Calculated properties

Formula	Case	Theory	Remark	Isotropic ²⁷Al hyperfine coupling a [MHz]	Axial ²⁷Al hyperfine coupling b (A∥ = a + 2b) [MHz]
2H-aluminum nitride	calcium dopant on an aluminum site next to a calcium dopant on an aluminum site, charge 0, spin 1, about C1 symmetry, nucleus: Al with 4 N at 1.84 to 1.89 Å, 1.84 Å from the atom with the most spin, mean of 2 alike	HSE	the isotropic part lacks core polarization	-14.4	0.52
sapphire (alumina)	nitrogen dopant on an oxygen site next to a zinc dopant on an aluminum site, charge 0, spin 1, about C1 symmetry, nucleus: Al with 5 O at 1.84 to 1.96 Å and 1 N at 1.94 Å, 1.94 Å from the atom with the most spin	HSE	the isotropic part lacks core polarization	-13.5	2.36